crystal & system & theory & remark & C_Q (e²qQ/h) of ¹⁷O [MHz] \\
\hline
amorphous 3:2:1 indium-gallium-zinc oxide & O atom (bonded to 2 In and 1 Ga; 3.42 Å from the defect) at interstitial H (charge -1; as a hydroxyl; nearest metals Ga at 2.4 Å, In at 2.8 Å, In at 3.0 Å, In at 3.2 Å and Ga at 3.2 Å) & HSE06 on r²SCAN geometries & such values missed their lab check; a learned potential made the glass; it may ionize in a larger cell; metals trap two of the electrons, and in HSE06 such forms are almost never as stable as charge +1; includes a lasting rearrangement of the glass & 3.61 \\